{"compound": "elementary step cyclo[C(C(C)(CH3))CHCHC(CH2)CHCH]* -> cyclo[C(C(C)(CH2))CHCHC(CH2)CHCH]* + H* on the Ru(0001) surface", "method": "harmonic transition-state theory on rev-vdW-DF2", "remark": "this method missed its lab check on barriers", "log10 of the forward rate constant in s⁻¹ (200 °C)": 5.9, "log10 of the forward rate constant in s⁻¹ (300 °C)": 7.1, "log10 of the forward rate constant in s⁻¹ (400 °C)": 7.9, "log10 of the backward rate constant in s⁻¹ (300 °C, per site at unit coverages)": 7.0}